Task: estimate the r²SCAN+rVV10 result for one adsorbed Ta atom on an Au(111) substrate.
Answer: nearest-neighbour distance to Au at the saddle point for the most facile hop 2.48 Å, vertical distance above the clean surface's outermost atom at the saddle of the minimum-barrier hop 1.59 Å, Bader charge at the transition state of the lowest-barrier hop 1.31 e and absolute Hirshfeld spin moment of the adatom at the saddle point of the easiest hop 1.04 Bohr magnetons